According to GGA-PBE, SmFe₆S₈ in R3̄, rhombohedral has a mean atomic volume of 15.7 A^3/atom. According to r²SCAN, 2H-AlP (+2% uniaxial strain along [1-100]) (remark: without LO-TO splitting) has a highest optical phonon frequency at Γ of 432 1/cm. According to PET-OMAD-S (machine-learned potential), CsMgBr₃ in P6₃/mmc, hexagonal has a mean atomic volume of 31.9 A^3/atom. At the PBE+D3(BJ) level, AgInO₂ in P4mm, tetragonal (remark: doubtful) shows a density of electronic states g(E) within roughly 0.2 eV on either side of the Fermi level of 0.338 states/eV per atom and a ⟨vF⟩ of 1.916 10⁵ m/s.